Calculated properties

We ran PBE0-D3(BJ)//ωB97X-D3(BJ) on the gas-phase dissociative electron attachment e⁻ + Ga(NEt2) → Ga + NEt2⁻ (remark: not checked against measurements) and found that its thermochemical threshold energy at 0 K is 2.41 eV.

When a free-standing 3.07 nm thick (100) film of NiSi [Pnma] (48 atomic layers, both faces Si-terminated and cut 0.87 Å above the next Ni layer) is calculated with DFT (r2SCAN), the density of states at the Fermi level is 0.321 states/(eV atom).

When an O atom (neighbours Zn at 2.04 Å (which has 4 O), In at 2.11 Å (4 O), In at 2.16 Å (5 O), In at 2.22 Å (6 O); 3.15 Å from the defect) at an O vacancy (charge +1; the missing O was bonded to 1 In and 2 Ga; nearest metals Ga at 2.2 Å, In at 2.3 Å, Ga at 2.9 Å, In at 2.9 Å and Zn at 3.6 Å) in non-crystalline InGaZnO4 is calculated with LAK on r2SCAN geometries (remark: not checked against measurements; a learned potential made the glass; this form is never the stable one in HSE06), the isotropic ¹⁷O hyperfine coupling is -44.2 MHz, the principal ¹⁷O hyperfine value (smallest in size) is -33.9 MHz, the principal ¹⁷O hyperfine value (middle in size) is -34.2 MHz and the principal ¹⁷O hyperfine value (largest in size) is -64.4 MHz.

We ran r2SCAN+rVV10 on a t-HfO2 (110) slab in vacuum (P42/nmc, 8 cation layers) (indexed on a 3.6 × 3.6 × 5.2 Å cell, with 2 × (O replaced by 2 F) on each face per 26 Å² cell) (remark: not checked against measurements; it may have no barrier to the lower form; only metastable) and found that its mean bond length in cation layer 1 (counted from the face with the higher vacuum level) is 2.087 Å, its mean bond length in cation layer 2 (counted from the face with the higher vacuum level) is 2.129 Å, its mean bond length in cation layer 3 (counted from the face with the higher vacuum level) is 2.121 Å, its mean bond length in cation layer 4 (counted from the face with the higher vacuum level) is 2.123 Å, its mean bond length in cation layer 5 (counted from the face with the higher vacuum level) is 2.143 Å and its mean bond length in cation layer 6 (counted from the face with the higher vacuum level) is 2.144 Å.

We ran optB88-vdW//rev-vdW-DF2 on the formation of Al(CH3CH(CH2)CH3)3Br* and TiBr3* from Al(CH3CH(CH2)CH3)3* and TiBr4* on the Al termination of γ-TiAl(110) (remark: the same calculation in rev-vdW-DF2 missed its lab check; the saddle is only one stage's, and another may be higher; DFT didn't follow the whole path) and found that its activation barrier from the separately adsorbed reactants is 0.38 eV.

When wurtzite AlN with Ca on 12.5% of the cation sites and Hf on 12.5% of the cation sites (stress-free, one quasi-random Al36Ca6Hf6N48 cell, uniform polarization reversal through the layered hexagonal structure) is calculated with DFT-PBEsol (remark: the same calculation in r2SCAN+rVV10 missed its lab check; real films switch at far lower fields), the intrinsic coercive field from the path's steepest slope (forward) is 16.9 MV/cm and the intrinsic coercive field from the path's steepest slope (backward) is 15.5 MV/cm.

We ran ωB97M-V//ωB97X-D3(BJ) on the gas-phase dissociation TeEtCl⁻ → TeCl + C2H5⁻ (remark: not checked against measurements) and found that its dissociation energy at 0 K is 3.90 eV.

When a nitrogen interstitial defect (N_i) in bixbyite indium oxide (charge +1, spin 1, about C1 symmetry, nucleus: In with 6 O at 2.09 to 2.36 Å and 1 N at 2.33 Å, 2.33 Å from the atom with the most spin) is calculated with DD-PBE0 on HSE06 geometries (remark: the isotropic part lacks core polarization), the isotropic ¹¹⁵In hyperfine coupling a is -30.0 MHz and the axial ¹¹⁵In hyperfine coupling b (A∥ = a + 2b) is 3.71 MHz.